Computed values

Cs₃Ba₂SrBi₃ (Amm2) was studied in r²SCAN+rVV10, where its density equals 5.41 g/cm³, its energy above competing phases equals 102 meV/atom and its cohesive energy equals 2.64 eV/atom. Within r²SCAN, NiAlGe₂ (Cmmm) is found to have a density of 5.49 g/cm³, an energy above competing phases of 32 meV/atom, a cohesive energy of 4.31 eV/atom and a states at Fermi level of 0.24 per eV per atom. Within r²SCAN+U+rVV10, Ga₂SnVO₄ (C2/m) is found to have a density of 6.28 g/cm³, an energy above competing phases of 112 meV/atom and a states at Fermi level of 0.13 per eV per atom. PdIn₂SiSe₆ (P1̄) was studied in r²SCAN+rVV10, where its density equals 5.33 g/cm³ and its cohesive energy equals 3.62 eV/atom. Within r²SCAN, BeGa2GeN4 (Pna21) is found to have a density of 5.62 g/cm³, an energy above competing phases of 15 meV/atom and a cohesive energy of 4.76 eV/atom. Tl2PoTe3 (R-3m) was studied in r²SCAN, where its density equals 7.54 g/cm³, its energy above competing phases equals 13 meV/atom, its cohesive energy equals 2.38 eV/atom and its states at Fermi level equals 0.05 per eV per atom. Within r²SCAN, Cu₅MoO₄ (P1̄) is found to have a density of 7.04 g/cm³, an energy above competing phases of 33 meV/atom, a cohesive energy of 4.60 eV/atom and a states at Fermi level of 0.15 per eV per atom. V₂AgAl (P4/mmm) was studied in r²SCAN, where its density equals 6.51 g/cm³, its cohesive energy equals 4.04 eV/atom and its states at Fermi level equals 0.44 per eV per atom. TiFeCoSi (F4̄3m) was studied in r²SCAN, where its density equals 6.83 g/cm³, its energy above competing phases equals 37 meV/atom, its cohesive energy equals 5.25 eV/atom and its states at Fermi level equals 0.26 per eV per atom. Ba₃SrO₃ (P2₁/m) was studied in r²SCAN, where its density equals 5.07 g/cm³, its energy above competing phases equals 221 meV/atom, its cohesive energy equals 4.56 eV/atom and its states at Fermi level equals 0.36 per eV per atom. Within r²SCAN+rVV10, Bi₂B₉S₉ (P3̄m1) is found to have a density of 3.88 g/cm³, an energy above competing phases of 30 meV/atom and a cohesive energy of 4.89 eV/atom. Within r²SCAN, β-silver orthovanadate is found to have a density of 6.00 g/cm³, an energy above competing phases of 37 meV/atom and a cohesive energy of 4.31 eV/atom. InGe₅N₇ (F4̄3m) was studied in r²SCAN, where its density equals 6.28 g/cm³, its energy above competing phases equals 264 meV/atom, its cohesive energy equals 4.14 eV/atom and its states at Fermi level equals 0.14 per eV per atom. PdVSe₄ (P3̄m1) was studied in PBEsol, where its density equals 6.63 g/cm³, its energy above competing phases equals 78 meV/atom and its states at Fermi level equals 0.51 per eV per atom. La₃As₄ (P1̄) was studied in r²SCAN+rVV10, where its density equals 5.96 g/cm³, its energy above competing phases equals 41 meV/atom, its cohesive energy equals 5.11 eV/atom and its states at Fermi level equals 0.03 per eV per atom. BiCuVO₆ (P1̄) was studied in r²SCAN+rVV10, where its density equals 6.30 g/cm³, its energy above competing phases equals 83 meV/atom and its cohesive energy equals 4.74 eV/atom. Hf3O5 (P21/c) was studied in r²SCAN, where its density equals 10.22 g/cm³, its energy above competing phases equals 88 meV/atom, its cohesive energy equals 7.64 eV/atom and its states at Fermi level equals 0.11 per eV per atom. Li₅BiO (P2₁/c) was studied in r²SCAN, where its density equals 4.03 g/cm³, its energy above competing phases equals 19 meV/atom and its cohesive energy equals 3.05 eV/atom. TlCu₃Ti₂S₅ (P6̄m2) was studied in r²SCAN, where its density equals 5.42 g/cm³, its energy above competing phases equals 165 meV/atom, its cohesive energy equals 4.27 eV/atom and its states at Fermi level equals 0.25 per eV per atom. Within r²SCAN+rVV10, AgBi₃ (P3̄m1) is found to have a density of 9.91 g/cm³, an energy above competing phases of 25 meV/atom, a cohesive energy of 2.68 eV/atom and a states at Fermi level of 0.14 per eV per atom. InTiN₂ (P4/nmm) was studied in r²SCAN, where its density equals 5.95 g/cm³, its energy above competing phases equals 334 meV/atom, its cohesive energy equals 4.87 eV/atom and its states at Fermi level equals 0.27 per eV per atom. Within r²SCAN, V₄C₃N (R3̄m) is found to have a density of 5.98 g/cm³, an energy above competing phases of 122 meV/atom, a cohesive energy of 6.46 eV/atom and a states at Fermi level of 0.50 per eV per atom. Within r²SCAN+rVV10, TiMn₃RuP₄ (P2₁/m) is found to have a density of 6.53 g/cm³, an energy above competing phases of 402 meV/atom, a cohesive energy of 4.41 eV/atom and a states at Fermi level of 0.38 per eV per atom. Within PBEsol, In₂B (C2) is found to have a density of 6.86 g/cm³ and a states at Fermi level of 0.31 per eV per atom.